ordered Hf0.5Zr0.5O2 (Cmmm), tantalum substitutional on hafnium / DD-RSH-CAM / dNN(Ta–O) at q = +1 1.99 Å / Ta displacement from the ideal lattice site, charge state +1 0.01 Å / dNN(Ta–O) at q = 0 2.02 Å / Ta displacement from the ideal lattice site, charge state 0 0.00 Å / dNN(Ta–O) at q = -1 2.11 Å / Ta displacement from the ideal lattice site, charge state -1 0.00 Å